| Compound | Symmetry | Case | Functional | Remark | Result |
|---|---|---|---|---|---|
| uncovered InAs (110) crystal face | - | etch step *InCl + HCl(g) → *InCl-Cl + H (on 1 As), where Cl is shared with In (HCl splitting its H-Cl bond; once the site has reacted with 1 HCl), 1.57 nm² slab model | RPBE//r²SCAN+rVV10 | not checked against measurements | pre-reaction adsorption energy (negative = favorable) -0.20 eV; reaction energy from separated reactants to product -0.15 eV |
| tetragonal lead titanate | No. 99 | K_{Pb} | DFT (r2SCAN) | - | Bader charge of the K atom in charge state -1 0.84 e |